Simulation summary

- low-density a-InGaZnO4 (ρ = 4.75 g/cm³), Zn atom (bonded to 4 O; 2.89 Å from the defect) at interstitial H (charge -1; as a hydroxyl; nearest metals Zn at 2.3 Å, In at 2.6 Å, In at 2.7 Å, In at 2.8 Å and Ga at 2.9 Å): DFT (r2SCAN) (remark: not checked against measurements; a learned potential made the glass; metals trap two of the electrons, and in HSE06 such forms are almost never as stable as charge +1; includes a lasting rearrangement of the glass; without the cell's charged background, about 0.2 eV higher per unit of positive charge; with the core hole its sign may differ) Zn 1s binding energy shift without final-state effects, relative to the Zn average in the defect-free film -0.15 eV, initial-state Zn 1s core-level shift (CLS) from the same atom's binding energy in the pristine structure 0.09 eV